| Formula | Space group | System | Theory | Remark | Surface energy per unit area [J m-2] |
|---|---|---|---|---|---|
| tetragonal Ag8Rh(100) surface | I4/mmm, no. 139 | 8.5 Å film | HSE12s | doubtful: it includes the strain energy of another functional's geometry | 0.91 |